Simulation summary

Crystal	Case	Method	SiH height at 6.11 fs relative to its initial position [Å]	SiH height at 12.92 fs relative to its initial position [Å]	SiH height at 19.96 fs relative to its initial position [Å]	SiH height at 30.08 fs relative to its initial position [Å]	SiH height at 42.14 fs relative to its initial position [Å]	SiH height at 56.86 fs relative to its initial position [Å]
H-capped Si0.5Ge0.5(100)-(2×1) surface (one H per dimer atom) to which 1.6 O per nm² have been added	recoil ejection of SiH from the surface, 11.69 eV recoil of SiH as a whole along the outward surface normal, with 2 Si-Ge and 1 Si-O bonds to the surface and Si 1.36 Å below the highest atom, 1.22 nm² cell, 0 K, single trajectory	r2SCAN molecular dynamics	0.53	1.06	1.51	2.03	2.53	3.03